{"compound": "Ca3MoO6", "space_group": "R3", "method": "hybrid DFT (HSE06)", "remark": "doubtful", "hole mass (harmonic mean over directions) [m_e]": 4.678}